Computed values

Task: estimate the r2SCAN meta-GGA result for a (100)-oriented Sc₂InS₄ surface in C2/m.
Answer: specific surface energy 0.5 J/m²

Q: What does DFT (PBEsol) give for Hf₄C₃ in R3̄m?
A: The mass density is 12.80 g cm⁻³, the formation energy with respect to competing phases is 42 meV per atom and the density of states at the Fermi level is 0.30 per eV per atom.

Q: What does r2SCAN meta-GGA give for Sc₂Ir₅GeB₂ in P4/mbm?
A: The formation energy per atom is -0.8 eV per atom.

Q: What does r2SCAN meta-GGA give for Li3LaPt2 in C2/m?
A: The cell volume per atom is 18 Å3/atom.

Task: estimate the r2SCAN meta-GGA result for a (100)-oriented NbZn surface in Fd3̄m.
Answer: specific surface energy 1.9 J/m²

Task: estimate the HSE06 hybrid DFT result for Sc₃Cu₃Sb₄ in I4̄3d.
Answer: computed band gap 0.6 eV

Q: What does r2SCAN meta-GGA give for Ag₂GeO₃ in P2₁2₁2₁?
A: The mass density is 6.49 g cm⁻³, the formation energy with respect to competing phases is 18 meV per atom and the E_coh per atom is 3.97 eV per atom.

Task: estimate the r2SCAN meta-GGA result for a Cᵢ center in tetragonal CdP₂.
Answer: relaxation volume of one C interstitial 9.6 Å^3 and change in total magnetization of the cell upon insertion of one C atom 0.00 μ_B

Q: What does r2SCAN meta-GGA give for Sc₂TiN₃ in P3̄m1?
A: The shear modulus is 186 GPa and the elastic modulus is 444 GPa.

Q: What does r2SCAN+rVV10 give for a neutral Rh vacancy in FeRh5Ga4 in P4/mmm (Rh-rich)?
A: The E_f is 1.2 eV.

Q: What does r2SCAN meta-GGA give for Y2V2O7 in Fd-3m?
A: The elongation of the Wulff shape is 1, the flatness of the equilibrium crystal habit is 1, the area-weighted mean surface energy from the Wulff construction is 0.96 J/m² and the formation energy of a 5 nm nanoparticle is -3.156 eV per atom.

Task: estimate the r2SCAN+rVV10 result for In2SnTe in Cmcm.
Answer: compression modulus 44 GPa

Q: What does r2SCAN meta-GGA give for NiCuAl in Cmcm?
A: The shear modulus is 65 GPa and the elastic modulus is 173 GPa.

Q: What does r2SCAN meta-GGA give for a (001)-oriented Zr₂CoNi surface in Amm2?
A: The energy of adsorption of H₂O (r²SCAN meta-GGA) is -0.92 eV, the energy of adsorption of NH₃ (r²SCAN meta-GGA) is -1.11 eV and the r2SCAN adsorption energy difference (H₂O minus NH₃) is 0.193 eV.

Task: estimate the r2SCAN meta-GGA result for Co6H in P-31m.
Answer: magnetic moment 1.5 μ_B/atom

Q: What does DD-RSH-CAM, as a correction to r2SCAN give for a (110)-oriented cubic Ag₃PO₄ surface (remark: the crystal distorts in a learned potential)?
A: The electron affinity χ calculated with DD-RSH-CAM is 4.12 eV and the ionisation energy of the most stable surface (DD-RSH-CAM) is 7.26 eV.